Computed values

Compound & System & Theory & Remark & Result \\
\hline
the reaction Ni(CH2CHCH2)(Cp)* → Ni(CH2CHCH2)* + (Cp)* on Al/Ni-terminated NiAl(110) precovered with 12.8 Al per nm² & 0.94 nm² cell & RPBE//rev-vdW-DF2 & this method puts whole depositions too far uphill; the surface itself rearranges & reaction energy with each species adsorbed separately -2.29 eV \\
layered hexagonal phase of GaN with a gadolinium cation fraction of 33.3%, constrained to stay flat & fully relaxed, single Ga32Gd16N48 SQS & r2SCAN+rVV10 & - & effective coordination number of Ga 3.6; average bond length lav of Ga 1.976 Å; effective coordination number of Gd 4.5; average bond length lav of Gd 2.292 Å; effective coordination number of N 3.3; average bond length lav of N 2.031 Å \\
initially bare diamond(100), with symmetric dimers (2×1), after adsorbing 4.0 F per nm² & 1.01 nm² cell & r2SCAN+rVV10 & r2SCAN+rVV10's magnetism here may be an artefact & broken back-bond count per simulation cell 0.0 \\
clean TiN(100) surface & reaction WCl5 → WCl4* + Cl*, 1.16 nm² surface unit cell, gas-phase pressure of 10 Pa & transition-state theory on rev-vdW-DF2//r2SCAN+rVV10 & this method missed its lab check on sticking probabilities; its electronic state is in doubt & Arrhenius activation energy referenced to the adsorbed state at 250 °C 0.92 eV; common logarithm of the forward reaction rate coefficient (per second, from the adsorbed state) at 250 °C 4.0; lg(k_rev/s⁻¹), T = 250 °C 2.9; log10 of the site-normalized forward reaction rate in s⁻¹ at 250 °C, treating the reaction as irreversible 3.7 \\
Hf0.5Zr0.5O2:Ge (Pca2₁, Ge on 6.25% of cation sites) & (001) film, -1% biaxial strain, one Hf15Zr15Ge2O64 SQS, lowest-barrier unconstrained switching path found, 32 f.u. & DFT-LDA & not checked against measurements & polarisation switching barrier 17.8 meV per formula unit \\
Ta(HCl)(NH)Cl2(ads) on nitrogen-terminated ε-TaN(10-11) & - & rev-vdW-DF2 & some starts fell apart, so it may be short-lived & Ta–N bond distance in the adsorbate 2.04 Å; N–H bond distance in the adsorbate 1.03 Å \\
Te-substituted HfO2 (monoclinic, P21/c) with a Te cation fraction of 6.25% & fully relaxed, single Hf30Te2O64 SQS & r2SCAN+rVV10 & - & crystallographic density 9.920 g cm⁻³; effective polar phonon frequency 337 1/cm \\
gas-phase dissociative ionization e⁻ + HfCl3(NMe2) → HfCl3⁺ + NMe2 + 2 e⁻ & - & PBE0-D3(BJ)//ωB97X-D3(BJ) & not checked against measurements & thermodynamic energy threshold E_thr at 0 K 11.85 eV \\
Mo(110) with a terrace Cl density of 5.4 per nm² & etch step *MoO2 + *Cl → MoO2Cl(g) (the Mo is an adatom, and takes Cl from the terrace), 1.12 nm² slab cell & r2SCAN+rVV10 & - & transition-state Bader charge of the reacting Cl atom -0.63 e \\
interstitial H at the coincidence interface of Al-terminated θ-CuAl2(001) with TiN(001) & one solute atom per 0.72 nm², matched at 1:4 surface cells, rotated by 0°, TiN strained by 0.3% and 0.3% & r²SCAN & not checked against measurements; an idealized interface, with no sites tried inside the TiN & interstitial segregation energy from bulk CuAl2 at the lowest-energy segregation site (negative if exothermic) -0.47 eV \\
single Mo adatom on clean TiC(100) & - & transition-state theory on RPBE with r2SCAN+rVV10's prefactor & the same calculation in r2SCAN+rVV10 missed its lab check on barriers & site-to-site jump frequency per path along the easiest direction at 25 °C 9e-06 s⁻¹; site-to-site jump frequency per path along the easiest direction at 100 °C 0.038 s⁻¹; site-to-site jump frequency per path along the easiest direction at 250 °C 520 s⁻¹; site-to-site jump frequency per path along the easiest direction at 400 °C 100000 s⁻¹ \\
aqueous Si–N bond cleavage by HF2⁻ at a Si(OH)-NH corner site of the Si4(NH)6 cage model of silicon nitride (other corners H-terminated) & extra explicit H2O: 3, etchant: 1 mol/L, pathway: direct, no adduct & ωB97M-V/SMD//B3LYP-D4 & this method missed its lab check; ωB97M-V's Si-N barriers are far below those from measured etch rates & electronic part (gas phase) of the Gibbs activation barrier at 25 °C 67.5 kJ mol⁻¹; continuum solvation correction ΔΔG_solv to the free-energy barrier at 25 °C -106.0 kJ mol⁻¹; ZPE contribution to ΔG‡ at 25 °C 19.0 kJ mol⁻¹; thermal enthalpy contribution to ΔG‡ at 25 °C -1.9 kJ mol⁻¹; −TΔS contribution to ΔG‡ at 25 °C 58.5 kJ mol⁻¹ \\
one added water molecule (whole or as two hydroxyls) in amorphous InGaZnO4 of low density (5.53 g/cm³) & at a site beside a void where it rests at charge 0 as two hydroxyls, with O bonded to Ga at 1.87 Å, Zn at 1.94 Å, and O bonded to Zn at 2.02 Å, Zn at 2.02 Å, In at 2.42 Å & HSE06 (relaxed in HSE06) & a learned potential made the glass; not checked against measurements, and a related check on crystals missed; one site in one model; the glass itself moved as HSE06 relaxed it & dissociation energy ΔE_diss (intact molecule → two hydroxyls) 0.00 eV \\
gaseous BH2(NH3) & name: amminedihydridoboron & ωB97M-V//ωB97X-D3(BJ) & - & B 2p component of the MO emptied upon vertical ionization 82 %; B 2s component of the MO emptied upon vertical ionization 6 %; H 1s component of the MO emptied upon vertical ionization 5 %; hole-orbital weight outside the occupied free-atom shells (vertical ionization) 6 %; RMS radius of the vertically ionized orbital 1.5 Å \\
aqueous conversion of [SiF3(OH)(H2O)] (trigonal bipyramidal, singlet) to [SiF3(OH)(H2O)2] (octahedral, singlet) & equation balanced using liquid H2O & r2SCAN-D4/SMD//B3LYP-D4 with no outer waters & not checked against measurements & ΔG°(25 °C) 20.7 kJ mol⁻¹ \\
N dangling bond (backed by two Si) near the interface of nitrided SiO2 on Si0.75Ge0.25(110) strained to Si & 0.3 Å into the amorphous SiO2 from interface 2, total charge 0, reaction: N• + H2 → N-H + H & RPBE & one path at one site in one model; the released atom ends up bonded, not free; not checked against measurements & barrier height for the reverse reaction 1.70 eV \\